Calculated properties

rev-vdW-DF2//r²SCAN+rVV10 gives the etch step (*Si)(*SiH)2Si(CH3) + H2O(g) → (*Si)(*SiH)Si(CH3)(OH) + *SiH2 (H2O breaking the Si-Si chain bond) on Si(110), with one H on each top Si atom (1.25 nm² cell) (remark: r2SCAN+rVV10 missed its lab check on barriers) an activation energy from the adsorbed state of 2.38 eV, a TS energy relative to isolated reactants of 2.21 eV and a reverse barrier height of 1.48 eV.
rev-vdW-DF2//r²SCAN+rVV10 predicts that the reaction O-H* + O-InEt2* → (O)2InEt* + C2H6 (later ligand exchange; following O-H* + InEt3 → O-InEt2* + C2H6; the grafted In is bonded to one O and one OH of the surface) on a-SiO2 at a surface coverage of 4.1 OH/nm² (1.45 nm² supercell) (remark: r2SCAN+rVV10 missed its lab check on barriers; one patch of a glass that a learned potential made) has an energy barrier of 1.31 eV and an E(TS) − E(adsorbed products) of 1.43 eV.
HSE06-D3(BJ)//r²SCAN+rVV10 predicts that the reaction HfCl4 → HfCl3* + Cl* (dissociative adsorption) on bare (001) surface of monoclinic WO3 (1.08 nm² surface cell) (remark: r2SCAN+rVV10 missed its lab check on barriers; the saddle may be that of another motion) has an energy barrier from a local minimum to a saddle point, largest along the path of 0.69 eV, an ETS relative to separated reactants of -0.81 eV, a reverse barrier (largest rise from a minimum to a saddle) of 0.06 eV and an overall barrier height, largest energy difference between any state and a later, higher one of 0.69 eV.
rev-vdW-DF2//r²SCAN+rVV10 gives the reaction GeH2C4H9* → GeH3* + CH2C(CH3)2(g) (β-hydride elimination; the group's β H atom goes to the Ge atom that bore the alkyl) at the two atoms of one dimer (Ge-GeH2C4H9 and Ge-H) on otherwise H-covered Si(001)-2×1, with its top layer of Ge (2.36 nm² supercell) (remark: not checked against measurements) an energy barrier of 3.13 eV and an E(TS) − E(adsorbed products) of 2.18 eV.
HSE06-D3(BJ)//r²SCAN+rVV10 with a ωB97M-V cluster correction gives the etch step (*Ge)(*GeH)2Ge• + BCl3(g) → (*Ge)(*GeH)2GeCl + BCl2(g) (the dangling bond taking Cl from BCl3) on hydrogen-terminated germanium (110) with one Ge-H bond per top-layer atom (1.36 nm² surface cell) (remark: r2SCAN+rVV10 missed its lab check on barriers; semilocal DFT tends to lower or remove radicals' barriers) an activation energy from the adsorbed state of 1.51 eV, a TS energy relative to isolated reactants of 1.12 eV and an effective activation energy Ea,eff (largest rise from any state to any subsequent state, desorption included) of 1.77 eV.
rev-vdW-DF2 on r²SCAN+rVV10 geometries gives the reaction Si-O + NH3 → Si-NH2 + H-O of one molecule with one Si-O bond in HfSiO4 in non-crystalline form (via the lowest-energy TS located among the bonds studied) (remark: barely checked against measurements; a learned potential made the glass; probably about 0.2 eV too low, to judge by coupled cluster on molecules; the search is unsure in glasses with a metal; the attacked bond doesn't fully break; includes the molecule's move from another atom, where it may react more easily) an activation energy relative to the molecule's lowest-energy state next to the bond of 1.62 eV.
RPBE//r²SCAN+rVV10 gives the reaction SiH3(NiPr2) → SiH3* + NiPr2* (dissociative adsorption) on clean m-HfO2(-111) (1.31 nm² supercell) (remark: r2SCAN+rVV10 missed its lab check on barriers; a higher saddle may lie on the way) an activation energy from the adsorbed state of -0.03 eV, a TS energy relative to isolated reactants of 0.93 eV, an activation barrier for the reverse reaction of 0.07 eV and a largest energy rise from any state to any later state along the reaction coordinate of 0.96 eV.
HSE06-D3(BJ)//r²SCAN+rVV10 gives the reaction N (adatom) + Si (top layer) → N (top layer) + Si (adatom) (an adatom's exchange into the top layer) on clean Si0.75Ge0.25(001)-(2×1) with ain-plane = a_Si (ε = −1.0%) (2.36 nm² surface cell) (remark: not checked against measurements; may be too high, as neighbouring dimers tilt alike at a saddle; one random arrangement of the alloy) a reaction barrier of 0.91 eV and an Ea,rev (from an intermediate) of 0.31 eV.
HSE06-D3(BJ)//r²SCAN+rVV10 predicts that the reaction N-AlMe2* + NH2 → N-AlMe(CH2)* + NH3 (hydrogen abstraction by a radical; following N-H* + AlMe3 → N-AlMe2* + CH4; the grafted Al is bonded to one N and one NH2 of the surface) on (10-10) surface of AlN with one NH2 group on each outermost aluminum atom and one hydrogen atom on each outermost nitrogen atom (0.93 nm² supercell) (remark: not checked against measurements) has an activation energy from the adsorbed state of 0.39 eV.
ωB97M-V//r²SCAN+rVV10 gives the ligand transfer F* + Al(CH3)2(OCH3) → OCH3* + AlF(CH3)2, which hands OCH3 to a top Li atom (originally bonded to 5 F) on LiF(100) (1.18 nm² cell) (remark: r2SCAN+rVV10 missed its lab check on barriers; a lower path may exist) an activation energy from the adsorbed state of 1.39 eV, a transition state energy with respect to the separated reactants of -0.10 eV, a reverse reaction barrier with the products still adsorbed of 0.83 eV and an Ea,overall (largest rise from any state to a later one, incl. desorption) of 1.90 eV.
r²SCAN+rVV10 gives the ligand transfer F* + SiHCl(CH3)2 → H* + SiFCl(CH3)2, which hands H to a top Zr atom (originally bonded to 6 F) on β-ZrF4 (100) facet (1.54 nm² surface cell) (remark: this method missed its lab check on barriers; a lower path may exist) an activation energy from the adsorbed state of 0.91 eV, a transition state energy with respect to the separated reactants of 0.21 eV, a reverse reaction barrier with the products still adsorbed of 0.35 eV and an Ea,overall (largest rise from any state to a later one, incl. desorption) of 1.70 eV.
HSE06-D3(BJ)//r²SCAN+rVV10 predicts that the etch step (*AsH)(*Br)2GaBr → the surface without it + GaBr3(g) (GaBr3 leaving; once the site has reacted with 3 HBr) on bare (110) surface of GaAs (1.35 nm² surface cell) (remark: not checked against measurements; no saddle was found) has an activation barrier of 1.72 eV.